DFT results

crystal, system, method, remark, Rice-Wang change in the work of separation per solute atom (negative if embrittling) (solute at its most stable site on either fracture surface) [eV]
Au at the Σ19 (116)[1-10] symmetric tilt grain boundary in bcc Mo, one solute atom per 0.61 nm², DFT (PBEsol), only its sign in r2SCAN was checked against measurements, -1.25
Bi at the Σ9 (111)/(-1-15)[1-10] asymmetric tilt grain boundary in fcc Cu, one solute atom per 1.00 nm², RPBE, only its sign in r2SCAN was checked against measurements, -1.61